magnesium cadmium zinc oxide (Mg₂CdZnO₄) in P4/mmm | DFT (PBE) | c33: 225.4 GPa | c44: 84.85 GPa
tungsten molybdenum oxide (W₃MoO₈) in P-6m2 | rVV10 | c33: 67.53 GPa | c44: 11.86 GPa
boron nitride in P-6m2 | rev-vdW-DF2 | c33: 36.48 GPa | c44: 6.20 GPa
Sc3GaN4 in R-3m, on the lattice of Sc3InN4 | DFT (PBEsol) | c33: 363.4 GPa | c44: 65.56 GPa
GaAlP2 in R3m | DFT-LDA | c33: 191.7 GPa | c44: 42.91 GPa
Ge2 Mg1 O6 Zn1 in R3 | DFT (PBEsol) | c33: 270.6 GPa | c44: 55.63 GPa
PbSiGe2 in P-4m2 | DFT (PBE) | c33: 78.18 GPa | c44: 36.60 GPa
S1 Se1 Zr1 in P3m1 | PBE+D3(BJ) | c33: 47.47 GPa | c44: 13.30 GPa